Task: estimate the MS-PBEl result for tetragonal RhFeBaP₂ (I4̄m2, #119).
Answer: V/N 18.9 A^3/atom

Q: What does HSE06 give for tetragonal Al₃AgFeMn (I4/mmm, #139) (remark: doubtful)?
A: The V/N is 14.7 A^3/atom.

Task: estimate the HSE06+D3(BJ) result for tetragonal F (fluorine) (I4/m, #87) (at p = 0.5 GPa).
Answer: V/N 17.3 A^3/atom

Q: What does PBEsol give for Nb6WZn (I4/mmm)?
A: The V/N is 16.9 A^3/atom.